Calculated properties

Q: What does transition-state theory on r2SCAN+rVV10 give for tetrakis(dimethylamido)hafnium adsorbed on a full inhibitor layer of phenylphosphonic acid (bound by PhPO3H2 + OH* → PC6H5O3* + H* + H2O; 3.3 per nm²), less one molecule per cell, on amorphous HfO2 surface bearing 6.7 OH groups per nm² (lateral cell area 1.19 nm², under 10 Pa of gas) (remark: not checked against measurements; one patch of a glass that a learned potential made; with estimated vibrations)?
A: The log₁₀ of the equilibrium fractional surface coverage of the undissociated molecule at 250 °C, reactions excluded is -7.2.

Task: estimate the transition-state theory on r2SCAN+rVV10 result for Mo(CO)6 adsorbed on a full inhibitor layer of butyltrihydroxysilane (bound by Si(nBu)(OH)3 → SiC4H11O3* + ½ H2; 5.6 per nm²), less one molecule per cell, on bare TiN(100) surface (lateral cell area 1.78 nm², under 10 Pa of gas) (remark: not checked against measurements; its electronic state is in doubt; with estimated vibrations).
Answer: log₁₀ of the equilibrium fractional surface coverage of the undissociated molecule at 250 °C, reactions excluded -7.3